Simulation summary

HSE06 ΔSCF on r2SCAN+rVV10 geometries run on hydroxylated MgO(111), with 13.1 bridging OH per nm², C atom (bonded to 3 H and C; one of 2 alike) of intact adsorbed ZnEt2, coverage 1.09 per nm² (remark: its lab check passed, but had no case like this) finished: EB(C 1s) (adsorbate-free surface E_vac = 0, calibrated to one experimental line) = 287.90 eV
TASK on r2SCAN geometries run on GaAlAs2 in the P-4m2 structure with 3.12% substitution of As by O (6.8×10²⁰ cm⁻³), ordered alloy, charge-neutral dopants repeated periodically, cell at the pristine-host r2SCAN lattice, dopant site symmetry m (Cs), spin-orbit omitted (remark: not checked against measurements; another form is close in energy, and other methods may prefer it) finished: zone-folding-corrected conduction-band group velocity relative to the undoped band's, at the Fermi level that one electron per dopant would give = 0.93, unfolded conduction-band spectral weight at the Fermi level expected for one electron per dopant = 73 %, relative O weight in conduction-band states at the one-electron-per-dopant filling level = 0.8 %, replaced-atom character of the undoped conduction band at the energy corresponding to a filling of one electron per dopant = 1.2 %